## Cd1 Cs4 Pd1 Te4 [Ibam]
r²SCAN+rVV10 results
average volume per atom: 43.9 Å3/atom

## Ge2 N7 Nb1 Th2 [P$\bar{4}$2$_1$m]
DFT-HSE06 results
enthalpy of formation: -0.97 eV per atom

## Au1 In1 Te4 Zn2 [Pmn2$_1$]
Boltzmann equation in r²SCAN results
fraction of the phonon thermal conductivity carried by interband tunneling at 300 K (r2SCAN BTE): 13.16 %
κ$_L$ anisotropy (max/min) at 300 K from the r²SCAN phonon BTE: 1.63
worst-direction phonon thermal conductivity k$_{ph}$ at 300 K (Boltzmann transport, r2SCAN): 0.62 W m-1 K-1
mean ratio of phonon line width to phonon frequency at 300 K (DFT-BTE, r2SCAN): 4.62 %
lattice thermal conductivity (κ$_{xx}$ + κ$_{yy}$ + κ$_{zz}$)/3 at 300 K (r2SCAN, BTE): 0.86 W m-1 K-1

## Ga2 Mg2 S4 Se1 [P$\bar{3}$m1]
r²SCAN+rVV10 results
mass density: 3.54 g/cm3
energy relative to competing phases: 42 meV atom⁻¹
cohesive energy E$_c$: 3.91 eV per atom

## Hg1 Sn6 [Cmcm], temperature: 300
r²SCAN+rVV10 results
κ$_L$ along c at 300 K (r2SCAN-BTE): 0.82 W m-1 K-1

## Cr2 Ni1 O7 [I4$_1$/a]
r²SCAN+U results
enthalpy of formation: -1.52 eV per atom

## Ba6Sn2NH [Fm-3m], (311) surface
DFT-r2SCAN results
specific surface energy: 0.56 J/m2

## Cs1 F14 N1 O2 W2 [P$\bar{1}$]
DFT-HSE06 results
calculated smallest direct gap: 5.74 eV